Task: estimate the WC result for orthorhombic NbMoV2Se8 (Pmmm) (remark: doubtful).
Answer: magnetization M 0.10 μ_B/atom

Task: estimate the PBE+U result for cubic Mg17Gd6Sn6C (Fm-3m).
Answer: magnetization M 0.00 μ_B/atom

Q: What does HSE06 hybrid DFT give for tetragonal TiNbO4 (P-4m2) (1.5 GPa)?
A: The magnetization M is 0.17 μ_B/atom.

Q: What does HSE06 hybrid DFT give for a freestanding sheet of CrFeBr6 (strained +1.6% along both in-plane axes) (remark: not the ground state)?
A: The magnetization M is 1.00 μ_B/atom.

Task: estimate the DFT (PBE) result for monoclinic Fe5Pt3Ni2 (P2/m).
Answer: magnetization M 1.60 μ_B/atom

Task: estimate the DFT (PBE) result for rhombohedral TiCrO3 (R-3).
Answer: magnetization M 0.42 μ_B/atom

Q: What does DFT-LDA give for monoclinic CrZnSSe (Cm) (remark: not the ground state)?
A: The magnetization M is 0.00 μ_B/atom.

Task: estimate the DFT (PBEsol) result for rhombohedral ferric oxide (Fe2O3) (R-3c) ((0001)-plane biaxial strain: +1.6%, cell clamped out of plane) (remark: doubtful: the run may have ended in a false, metastable or unconverged electronic or spin state).
Answer: magnetization M 0.40 μ_B/atom
In the lab, unstrained Fe2O3 (α (hematite), R-3c) shows a saturation moment per atom of 0.002 μB (in a saturating field, along perpendicular to [111], weak ferromagnetic moment of canted antiferromagnet).

Q: What does PBE+U give for monoclinic Na5Ni9O16 (P2/m)?
A: The magnetization M is 0.17 μ_B/atom.

Task: estimate the DFT-LDA result for hexagonal Co6TiSiGe5 (P6mm) (-1.5% uniaxial deformation along [0001]).
Answer: magnetization M 0.00 μ_B/atom

Task: estimate the r2SCAN meta-GGA result for Pt2MnSe3 (P-3m1).
Answer: magnetization M 0.76 μ_B/atom

Q: What does DFT (PBEsol) give for tetragonal La2FeAlO6 (P4/mmm) (3 GPa)?
A: The magnetization M is 0.25 μ_B/atom.

Q: What does DFT-LDA give for tetragonal La2Mn2O3Se2 (I4/mmm)?
A: The magnetization M is 0.00 μ_B/atom.

Task: estimate the DFT (PBE) result for orthorhombic Al4Cr3Sn6 (Ama2).
Answer: magnetization M 0.00 μ_B/atom

Q: What does DFT (PBEsol) give for filled skutterudite NaFe4Sb12?
A: The magnetization M is 0.17 μ_B/atom.

Task: estimate the DFT (PBE) result for rhombohedral lanthanum ferrite (LaFeO3) (R-3c) (initialized in the R3c phase).
Answer: magnetization M 0.64 μ_B/atom
Experiment gives LaFeO3 (orthorhombic perovskite, Pnma) a saturation moment per atom of 0.0088 μB (single crystal, in a saturating field, weak ferromagnetic moment of canted antiferromagnet).